DFT results

formula & symmetry & case & theory & remark & result & measured \\
\hline
C16H4Cl4N4 & P-1 & under an applied pressure of 0.5 GPa & HSE12s & - & calculated Eg^dir 2.298 eV & - \\
Mg2Hg3ZnS6 & P3m1 & at 2 GPa & EV93 & - & calculated Eg^dir 1.139 eV & - \\
PbCdSe2 & I-42d & - & r²SCAN & - & calculated Eg^dir 1.790 eV & - \\
Sr2ScBiSn2O9 & Cmmm & - & HSE06 & - & calculated Eg^dir 3.744 eV; 50th-percentile optical transition energy 8.275 eV & - \\
ZrSiS4 & I41/amd & - & B1WC & - & calculated Eg^dir 2.754 eV & - \\
Al2TaNbO8 & Cm & ε_biax = -3% in the (100) plane & revTPSS & - & calculated Eg^dir 4.045 eV & - \\
CaYPTe & R3m & - & LDA & doubtful: the gap is so narrow that the bands may be crossed or inverted & calculated Eg^dir 1.246 eV & - \\
Sr4Zr3O10 & I4/mmm & - & LDA & - & calculated Eg^dir 3.399 eV & - \\
Rb3NaAu2P2 & Pm & - & PBEsol & - & calculated Eg^dir 0.858 eV & - \\
Ge2SSeTe2 & P2 & - & r²SCAN & - & calculated Eg^dir 0.603 eV & - \\
SnS2O8 & C2/m & - & HSE06 & - & calculated Eg^dir 4.875 eV; 50th-percentile optical transition energy 13.30 eV & - \\
LiTaO3 & Pnma & - & DD-r²SCANH & - & calculated Eg^dir 4.971 eV & LiTaO3 (R3c): smallest direct gap = 4.9 eV (298 K) \\
CSe2 & P42/mnm & under an applied pressure of 2 GPa & B3LYP & - & calculated Eg^dir 2.727 eV & - \\
NaBrF6 & R-3m & - & HSE06 & - & calculated Eg^dir 5.141 eV & - \\
In2HfBr2I4 & C2/m & ε_biax = +3% in the (100) plane & HSE06 & - & calculated Eg^dir 3.025 eV; energy relative to the unstrained structure 3.430 meV/atom; mean in-plane normal stress in the tension-positive convention 0.371 GPa & - \\
Rb3TcO4 & I-42m & -2% [100] uniaxial strain & mBJ & - & calculated Eg^dir 1.798 eV & - \\